Calculated properties

Crystal  Space group  Method  Result
Nd2BeTiO6  R-3  DFT (r2SCAN)  ΔE$_{f}$ -3.4 eV/atom
Au$_{2}$ScSn  Fm-3m, cubic  DFT (r2SCAN)  ρ$_{calc}$ 11.81 g/cm³; energy relative to competing phases 108 meV atom⁻¹; atomization energy per atom 4.11 eV/atom; DOS(E$_{F}$) 0.33 per eV per atom
B2 CdY  -  DFT (PBE)  magnetic moment per atom 0.0 μ_B/atom
diamond (C), doped with 10^19.3 cm⁻³ B, grown at 1500 °C  -  HSE (25% exact exchange, 33% in cubic BN) defect energies in mass action  log10 of the free hole concentration p in cm⁻³ 17.57; common logarithm of the solubility per cubic centimeter 19.45; dopant supersaturation -0.0957 eV